Within PW6B95-D3(BJ)//ωB97X-D3(BJ), an intermediate of the gas-phase ligand exchange Ta((CH3)3CN)(N(CH3)2)3 + Al(CH3)2Cl → Ta((CH3)3CN)(N(CH3)2)2Cl + Al(N(CH3)2)(CH3)2 (singlet, with both the old and the new bonds) (remark: not checked against measurements) is found to have an enthalpy at 298 K with respect to the infinitely separated reactants of -144.9 kJ mol⁻¹.
the first transition state for Ge-Si bond cleavage by HF with H3O⁺ in the SiGe cluster model GeH(OH)2-SiH3 in water (3 further explicit waters, etchant at 1 mol/L, its parts already together, associative path; at this point: Ge-F forms and 2 H transfers) was studied in ωB97M-V/SMD//B3LYP-D4, where its Ge-Si Wiberg bond order (bond to the leaving group) equals 0.94, its charge of the central Ge in Knizia's intrinsic atomic orbital scheme equals 0.99 e, its leaving-silicon IAO charge equals 0.45 e and its Wiberg bond order (WBO) of the forming germanium–fluorine bond equals 0.23.